First-principles data

formula, symmetry, method, result
C₁₄H₁₁Cl₃N₄O₂, P-1, r²SCAN+rVV10, mean Bader charge (C) 0.51 e; mean Bader charge (H) 0.09 e; mean Bader charge (O) -1.23 e; mean Bader charge (N) -1.26 e; mean Bader charge (Cl) -0.22 e
Sr₂AgAu₆Si (strontium silver gold silicide), C2/m, r2SCAN meta-GGA, mean Bader charge (Sr) 1.50 e; mean Bader charge (Ag) -0.06 e; mean Bader charge (Au) -0.65 e; mean Bader charge (Si) 0.98 e